Task: estimate the r2SCAN result for nickel-hafnium-aluminum metallic glass (52 at.% Ni, 35 at.% Hf and 13 at.% Al) (remark: a learned potential made the glass; some cells are partly ordered; not converged).
Answer: thermopower at 300 K 3.3 uV/K

Q: What does r²SCAN+rVV10 give for amorphous germanium-selenium-sulfur (31 at.% Ge, 19 at.% Se and 50 at.% S) (remark: a learned potential made the glass)?
A: The harmonic phonon specific heat at 100 K is 0.251 J/g·K, the harmonic phonon specific heat at 150 K is 0.325 J/g·K, the harmonic phonon specific heat at 200 K is 0.371 J/g·K, the harmonic phonon specific heat at 250 K is 0.399 J/g·K, the harmonic phonon specific heat at 300 K is 0.417 J/g·K and the harmonic phonon specific heat at 400 K is 0.437 J/g·K.